{"compound": "SrZn4Pd", "space_group": "P-6m2", "method": "vdW-DF2", "average volume per atom [Å^3/atom]": 21.2}
{"compound": "ordered InP0.8Sb0.2", "space_group": "Imm2", "system": "-3.6% biaxial strain in the (100) plane, other dimensions held", "method": "DFT-PBEsol", "ΔE vs. the undeformed cell [meV per atom]": 33.61, "avg. in-plane stress (+ = tension) [GPa]": -5.975}
{"compound": "In3Al3P2Sb4", "space_group": "P3m1", "method": "hybrid DFT (HSE06)", "E_form [eV/atom]": -0.26}
{"compound": "SrMg2N2", "space_group": "P-3m1", "system": "-1% biaxial strain in the (0001) plane", "method": "DFT (r2SCAN)", "ΔE vs. the undeformed cell [meV per atom]": 2.222, "avg. in-plane stress (+ = tension) [GPa]": -2.393}
{"compound": "hexagonal delafossite ScCuO2", "method": "r²SCAN+D3(BJ)-ATM", "min. optical phonon freq. at Γ (imag. as negative) [cm^-1]": 50.69, "ε∞ (isotropic average)": 5.520, "polarization-averaged long-wavelength refractive index": 2.349, "birefringence Δn (ne − no)": -0.190}
{"compound": "PdAg4Sn", "space_group": "C2/m", "method": "DFT-PBEsol", "elastic Debye temperature θD [K]": 219.6}
{"compound": "GaAl2As3", "space_group": "C2221", "method": "GFN1-xTB (tight binding)", "average volume per atom [Å^3/atom]": 22.4}
{"compound": "ScZn2Al3", "space_group": "P6/mmm", "method": "DFT (r2SCAN)", "calculated band-gap energy [eV]": 0.00}